Calculated properties

Ca3MgPd8 (space group R3m), substitutional cadmium on the calcium site (next to 3 Ca, 1 Mg and 12 Pd), substitution level 1/12
functional: r2SCAN
lattice parameter along the a axis: 5.366 Å
lattice parameter c: 26.32 Å
average distance from the dopant site to its 16 nearest neighbors: 3.150 Å
per-atom volume change ΔV/V_0: -0.553 %